DFT results

DFT (r2SCAN) predicts that Cs2Ga2TeSe3 in P1 has an elastic shear modulus of 5 GPa and an E-modulus of 14 GPa.
r2SCAN+U gives NiTi$_2$O$_6$ in P4$_2$/mnm, tetragonal a formation energy from the elements of -2.35 eV atom⁻¹.
G₀W₀@r2SCAN gives Cs$_3$BS$_3$ in R$\bar{3}$c, rhombohedral (start: r²SCAN, carriers: holes) a single-shot GW effective mass of holes in the lightest direction of 3.16 mₑ, a G0W0 hole effective mass along the heaviest direction of 23.6 mₑ, a p-type DOS effective mass m$_d$* at the G₀W₀ level of 5.61 mₑ, an assured hole DOS mass m$_{dh}$ from single-shot GW of 5.61 mₑ, a G₀W₀ valence-band complexity factor of 1.4 and an assured p-type complexity factor calculated with G0W0 of 1.4.
DFT (r2SCAN) predicts that NiSc8In22TcS48 in R3 (remark: the magnetic order is undecided) has a net spin moment of 0.00 μ_B/atom.